First-principles data

Calculations on Ti3N (R-3c, rhombohedral) with GFN1-xTB (tight binding) yield a Hill-averaged shear modulus GH of 66.73 GPa, an aggregate Young's modulus Y (VRH) of 178.7 GPa, an elastic stiffness constant C11 of 268.9 GPa, an elastic stiffness constant C12 of 143.5 GPa, an elastic stiffness constant C13 of 138.0 GPa and an elastic stiffness constant C33 of 283.9 GPa.